First-principles data

polar orthorhombic (Pca21) Hf0.5Zr0.5O2 with Sc on 6.25% of the cation sites and compensating vacancies on 1.56% of the O sites, clamped to the polar phase's (001) plane at -3% biaxial strain, in its own lowest orientation, one quasi-random Hf15Zr15Sc2O63 cell | r2SCAN+rVV10 | mean net Bader charge of Sc 2.11 e | mean net Bader charge of Hf 2.72 e | mean net Bader charge of Zr 2.68 e | mean net Bader charge of O -1.35 e